DFT results

Q: What does DFT-r2SCAN give for Mn$_{4}$Ni$_{15}$Ga [P4/mmm, tetragonal]?
A: The density of electronic states at ε$_{F}$ is 0.46 per eV per atom.

Q: What does DFT-r2SCAN give for BaRuIrB$_{2}$ [I$\bar{4}$m2, tetragonal]?
A: The density of electronic states at ε$_{F}$ is 0.52 per eV per atom.

Q: What does r2SCAN+rVV10 give for Sc$_{3}$I$_{7}$Cl [Cm, monoclinic]?
A: The density of electronic states at ε$_{F}$ is 0.38 per eV per atom.

Task: estimate the DFT-r2SCAN result for LaZnAs$_{2}$ [P4/nmm, tetragonal].
Answer: density of electronic states at ε$_{F}$ 0.30 per eV per atom

Task: estimate the DFT-r2SCAN result for Mg$_{3}$Rh$_{2}$PdIn$_{3}$ [P$\bar{6}$2m, hexagonal].
Answer: density of electronic states at ε$_{F}$ 0.40 per eV per atom

Task: estimate the DFT-r2SCAN result for SmTl [P4/mmm, tetragonal].
Answer: density of electronic states at ε$_{F}$ 0.58 per eV per atom

Q: What does DFT-r2SCAN give for BaMg$_{10}$Zn$_{2}$ [Fmmm, orthorhombic]?
A: The density of electronic states at ε$_{F}$ is 0.39 per eV per atom.

Q: What does DFT-r2SCAN give for La$_{2}$RuGe$_{2}$ [C2/m, monoclinic]?
A: The density of electronic states at ε$_{F}$ is 0.61 per eV per atom.

Q: What does DFT-r2SCAN give for LaPdGaAl2 [Imm2]?
A: The density of electronic states at ε$_{F}$ is 0.44 per eV per atom.

Task: estimate the DFT-r2SCAN result for Mg$_{4}$IrPd$_{3}$ [P4/mmm, tetragonal].
Answer: density of electronic states at ε$_{F}$ 0.27 per eV per atom

Q: What does DFT-r2SCAN give for ScInAl$_{2}$ [P4/mmm, tetragonal]?
A: The density of electronic states at ε$_{F}$ is 0.33 per eV per atom.

Q: What does DFT-r2SCAN give for AgZn$_{3}$Ga$_{12}$ [C2/m, monoclinic]?
A: The density of electronic states at ε$_{F}$ is 0.33 per eV per atom.

Task: estimate the DFT-r2SCAN result for Sc$_{2}$Nb$_{3}$Si$_{3}$ [Amm2, orthorhombic].
Answer: density of electronic states at ε$_{F}$ 0.39 per eV per atom

Q: What does DFT-r2SCAN give for MnFeGa [Pnma, orthorhombic]?
A: The density of electronic states at ε$_{F}$ is 0.51 per eV per atom.

Q: What does DFT-r2SCAN give for HfNi$_{2}$Si$_{3}$ [I4/mmm, tetragonal]?
A: The density of electronic states at ε$_{F}$ is 0.30 per eV per atom.

Task: estimate the r2SCAN+rVV10 result for Y$_{3}$BBi [Cmmm, orthorhombic].
Answer: density of electronic states at ε$_{F}$ 0.42 per eV per atom

Q: What does DFT-r2SCAN give for FeB-type YbCu?
A: The density of electronic states at ε$_{F}$ is 0.81 per eV per atom.

Q: What does DFT-r2SCAN give for Sr$_{2}$IrCuAl$_{4}$ [Amm2, orthorhombic]?
A: The density of electronic states at ε$_{F}$ is 0.45 per eV per atom.

Q: What does DFT-r2SCAN give for MgPdCu [Cm, monoclinic]?
A: The density of electronic states at ε$_{F}$ is 0.23 per eV per atom.

Task: estimate the DFT-r2SCAN result for Mg$_{3}$RhBi [Pmma, orthorhombic].
Answer: density of electronic states at ε$_{F}$ 0.26 per eV per atom

Q: What does DFT-r2SCAN give for Au$_{8}$InGe$_{2}$ [C2/m, monoclinic]?
A: The density of electronic states at ε$_{F}$ is 0.28 per eV per atom.

Task: estimate the DFT-r2SCAN result for CoZn2Ga [Pmmn].
Answer: density of electronic states at ε$_{F}$ 0.42 per eV per atom

Q: What does DFT-r2SCAN give for Ca2PtAs2 [C2/m]?
A: The density of electronic states at ε$_{F}$ is 0.31 per eV per atom.

Task: estimate the DFT-r2SCAN result for AuZnAl [F-43m].
Answer: density of electronic states at ε$_{F}$ 0.33 per eV per atom

Q: What does DFT-r2SCAN give for Ca$_{3}$Pd$_{9}$GeB$_{2}$ [P$\bar{3}$m1, trigonal]?
A: The density of electronic states at ε$_{F}$ is 0.35 per eV per atom.

Task: estimate the r2SCAN+U+rVV10 result for RbNa$_{2}$MnI$_{6}$ [P1, triclinic].
Answer: density of electronic states at ε$_{F}$ 0.052 per eV per atom

Q: What does DFT-r2SCAN give for MnCo$_{5}$Pt$_{6}$ [P2/m, monoclinic]?
A: The density of electronic states at ε$_{F}$ is 0.61 per eV per atom.

Q: What does DFT-r2SCAN give for Ba2SrIn3 [Cmmm]?
A: The density of electronic states at ε$_{F}$ is 0.56 per eV per atom.

Q: What does DFT-r2SCAN give for LaYPd$_{4}$Sn$_{2}$ [R$\bar{3}$m, rhombohedral]?
A: The density of electronic states at ε$_{F}$ is 0.55 per eV per atom.

Q: What does DFT-r2SCAN give for MgAgAu2 [Pmmn]?
A: The density of electronic states at ε$_{F}$ is 0.24 per eV per atom.

Q: What does DFT-r2SCAN give for Ni$_{4}$PtCu [Cmmm, orthorhombic]?
A: The density of electronic states at ε$_{F}$ is 1.27 per eV per atom.

Q: What does DFT-r2SCAN give for Sc$_{3}$NiRh$_{2}$In$_{3}$ [P$\bar{6}$2m, hexagonal]?
A: The density of electronic states at ε$_{F}$ is 0.64 per eV per atom.